Computed values

5-layer stack of WS2 in AbA CaC AbA BcB CaC stacking, stacking notation starts at the bottom, capitals mark anions by HSE06 on r2SCAN+rVV10 geometries (remark: not checked against measurements) -> mean on-site electrostatic potential of layer 2 with respect to that of layer 1 (layers labeled from the bottom) 54.2 mV, mean on-site electrostatic potential of layer 3 with respect to that of layer 2 (layers labeled from the bottom) -48.9 mV, mean on-site electrostatic potential of layer 4 with respect to that of layer 3 (layers labeled from the bottom) -49.7 mV, mean on-site electrostatic potential of layer 5 with respect to that of layer 4 (layers labeled from the bottom) -54.6 mV
5-layer stack of WSe2 in AbA CaC AbA BaB AcA stacking, stacking notation starts at the bottom, capitals mark anions by rev-vdW-DF2 (remark: not checked against measurements) -> mean on-site electrostatic potential of layer 2 with respect to that of layer 1 (layers labeled from the bottom) 60.6 mV, mean on-site electrostatic potential of layer 3 with respect to that of layer 2 (layers labeled from the bottom) -51.1 mV, mean on-site electrostatic potential of layer 4 with respect to that of layer 3 (layers labeled from the bottom) -1.6 mV, mean on-site electrostatic potential of layer 5 with respect to that of layer 4 (layers labeled from the bottom) -61.1 mV
multilayer MoS2 with 4 layers arranged as AbA–BcB–CaC–AcA, stacking notation starts at the bottom, capitals mark anions by rev-vdW-DF2 (remark: not checked against measurements) -> mean on-site electrostatic potential of layer 2 with respect to that of layer 1 (layers labeled from the bottom) -52.9 mV, mean on-site electrostatic potential of layer 3 with respect to that of layer 2 (layers labeled from the bottom) -63.3 mV, mean on-site electrostatic potential of layer 4 with respect to that of layer 3 (layers labeled from the bottom) -10.2 mV
5-layer stack of BN in Ab Ca Bc Cb Ba stacking, stacking notation starts at the bottom, capitals mark anions by HSE06 on r2SCAN+rVV10 geometries (remark: not checked against measurements) -> mean on-site electrostatic potential of layer 2 with respect to that of layer 1 (layers labeled from the bottom) -91.2 mV, mean on-site electrostatic potential of layer 3 with respect to that of layer 2 (layers labeled from the bottom) -114.7 mV, mean on-site electrostatic potential of layer 4 with respect to that of layer 3 (layers labeled from the bottom) -1.0 mV, mean on-site electrostatic potential of layer 5 with respect to that of layer 4 (layers labeled from the bottom) 89.4 mV